* TlNb2PS10 (space group Pc, no. 7): r²SCAN+rVV10 shifted to the HSE06 gap n_∞ 2.59, ε_∞ 6.73, 589 nm refractive index 2.81, optical anisotropy Δn in the long-wavelength limit 0.180, optical birefringence at 589 nm 0.289, absorption threshold for vertical transitions at α = 1 μm⁻¹ 2.35 eV